DFT results

Formula & Space group & System & Functional & Remark & Result \\
\hline
Ge3Se4 & C2/m & - & DFT (LDA) & - & average DOS within approximately ±0.2 eV of the Fermi level 0.343 states/eV per atom \\
(100) monoclinic Ca4Rh2Zn3 surface & C2/m, No. 12 & 14.5 Å thick film & SG4 & doubtful & average DOS within approximately ±0.2 eV of the Fermi level 0.503 states/eV per atom \\
(10-10) hexagonal Mg6ZnIn2 surface & P-62m, No. 189 & 14.0 Å thick film & DFT-PBEsol & - & average DOS within approximately ±0.2 eV of the Fermi level 0.452 states/eV per atom \\
(11-20) rhombohedral MgVN2 surface & R-3m, No. 166 & 4.3 Å thick film & DFT-PBEsol & - & average DOS within approximately ±0.2 eV of the Fermi level 0.312 states/eV per atom; maximum local spin moment 0.000 μ_B \\
(100) tetragonal TaGeSb surface & P4/nmm, No. 129 & 5.6 Å thick film & hybrid DFT (HSE06) & - & average DOS within approximately ±0.2 eV of the Fermi level 0.678 states/eV per atom \\
(110) tetragonal Sc4Ni5Zn surface & P4/mmm, No. 123 & 8.8 Å thick film & hybrid DFT (HSE06) & doubtful & average DOS within approximately ±0.2 eV of the Fermi level 0.393 states/eV per atom \\
(001) tetragonal MgHfSb surface & P4/nmm, No. 129 & 22.0 Å thick film & hybrid DFT (HSE06) & - & average DOS within approximately ±0.2 eV of the Fermi level 0.235 states/eV per atom \\
tetragonal Ba5Ca & P4/mmm, No. 123 & - & vdW-DF2 & - & average DOS within approximately ±0.2 eV of the Fermi level 1.413 states/eV per atom \\
TiIr2Ga & I4/mmm & (100) surface, 4.1 Å film & r²SCAN+SOC & - & average DOS within approximately ±0.2 eV of the Fermi level 0.478 states/eV per atom \\
(10-10) hexagonal Hf2TiAl3 surface & P63/mmc, No. 194 & 4.6 Å thick film & hybrid DFT (HSE06) & - & average DOS within approximately ±0.2 eV of the Fermi level 0.786 states/eV per atom \\
B11 TiAg & - & - & rMS-RPBEl & doubtful & average DOS within approximately ±0.2 eV of the Fermi level 0.484 states/eV per atom; Fermi velocity averaged over the Fermi surface 2.747 10⁵ m/s \\
Y2RuCo & Fm-3m & - & DFT-PBEsol & - & average DOS within approximately ±0.2 eV of the Fermi level 0.569 states/eV per atom; Fermi velocity averaged over the Fermi surface 5.378 10⁵ m/s; Voigt–Reuss–Hill shear modulus 49.07 GPa; VRH Young's modulus 128.8 GPa; elastic stiffness constant C11 199.5 GPa; elastic stiffness constant C12 71.61 GPa \\